HfTiNbN3 (P3m1)
functional: BLYP
remark: doubtful: it includes the strain energy of another functional's geometry
ΔEf: -1.60 eV per atom

ScMnPt2 (I4/mmm, no. 139)
functional: r2SCAN
magnetization M: 1.12 Bohr magnetons per atom

TiPtAu (P4/nmm, no. 129), (101)-oriented surface, 9.3 Å film
functional: TM
remark: doubtful: it includes the strain energy of another functional's geometry
E_surf: 2.60 J/m^2

galena (PbS), Sb_S, 6.25% Sb
functional: TPSS
remark: doubtful
cell spin magnetic moment: 0.113 Bohr magnetons
highest spin moment of any atom: 0.017 Bohr magnetons

V6WMo (P4/mmm), neutral V vacancy (site 2 of 3), 32-atom cell
functional: r2SCAN
density of states within about 0.4 eV of the Fermi energy: 1.309 states/eV per atom

AgAl5 (P-3m1, no. 164), Pb_Al (site 1 of 3), 1 in 20
functional: PBEsol
density of states within about 0.4 eV of the Fermi energy: 0.389 states/eV per atom

NiSe2 (P-3m1, no. 164), two-dimensional structure, 3 layers
functional: rVV10
vacuum work function: 5.26 eV

4H-SnS2 (P63mc), Cu substituting for Sn, 1 in 8
functional: rVV10
substitutional energy: 2.33 eV

CsRbCdHgSb2 (P3m1, no. 156), In_Hg, 1 in 4
functional: SCAN+rVV10
remark: doubtful: the moment doesn't fit the electron count, so bands are partly filled on this k-mesh
cell spin magnetic moment: 0.556 Bohr magnetons
highest spin moment of any atom: 0.080 Bohr magnetons

NaAgGa2S4 (I-4, no. 82), neutral V_Ga (site 2 of 2), 32-atom cell
functional: HSE06
computed widest band gap in the vicinity of the Fermi level: 2.241 eV
computed E_LUMO − E_HOMO: 0.000 eV
cell spin magnetic moment: 3 Bohr magnetons
highest spin moment of any atom: 0.274 Bohr magnetons

Ta7Nb (I4/mmm, no. 139), (100)-oriented surface, 11.6 Å film
functional: MACE-MPA-0 (machine-learned potential)
E_surf: 2.19 J/m^2

skutterudite BaPt4Ge12, Cu_Pt, 1 in 8
functional: LDA
density of states within about 0.4 eV of the Fermi energy: 0.473 states/eV per atom

brannerite-type UTi2O6, Bi_Ti, 1 in 8
functional: PBEsol
unit-cell parameter a: 10.21 Å
lattice parameter b: 3.750 Å
cell length c: 6.839 Å
doped-site bond distance d_avg, averaged over the 6 nearest neighbours: 2.274 Å
relative variation of the volume per atom: 3.894 %

MoSi3C4 (Pmm2, no. 25)
functional: PBEsol+DMFT
largest screened d-shell local moment in the paramagnetic phase: 0.389 Bohr magnetons
largest equal-time local magnetic moment of any d shell: 1.797 Bohr magnetons

Zr2Sn4S5ClSe6 (Cm, no. 8), far pair
functional: rVV10
computed E_LUMO − E_HOMO: 0.000 eV

NbMoN2 (P63/mmc)
functional: MS-B86bl
density of states within about 0.2 eV of the Fermi energy: 0.268 states/eV per atom

FeCo2Ga (Fm-3m), (110) surface, 6.0 Å film
functional: PBEsol
vacuum work function: 4.86 eV

MgCuP (P63mc, no. 186), (11-20)-oriented surface, 9.9 Å film
functional: HSE06
avg. NN distance rNN: 2.397 Å
z_max − z_min of the slab's atomic positions: 9.272 Å
shortest interatomic contact: 2.231 Å

HfIn2, (001) film, about 13 Å thick
functional: PBEsol
vacuum work function: 3.97 eV

Mn4FeNi5 (P4/mmm, no. 123), (101)-oriented surface, 10.7 Å film
functional: PBEsol
E_surf: 2.42 J/m^2

Al5PSb4 (Cm)
functional: HSE06
computed widest band gap in the vicinity of the Fermi level: 1.345 eV
computed E_LUMO − E_HOMO: 1.345 eV

GaS (I4/mcm, no. 140)
functional: r2SCAN
mass density: 3.992 g/cm3
avg. NN distance rNN: 2.471 Å
unit-cell parameter a: 7.513 Å
cell length c: 6.000 Å
mean interatomic distance between gallium and its 4 nearest neighbouring atoms: 2.694 Å
lab value: GaS (P63/mmc): density 3.86 g/cm³ (298 K)

SrMnNiAs2 (I-4m2), (100) surface, 4.0 Å film
functional: PBEsol+DMFT
largest screened d-shell local moment in the paramagnetic phase: 3.443 Bohr magnetons
largest equal-time local magnetic moment of any d shell: 3.610 Bohr magnetons

MoCo3Al2 (P4/mmm, no. 123), (110)-oriented surface, 9.7 Å film
functional: r2SCAN
vacuum work function: 4.72 eV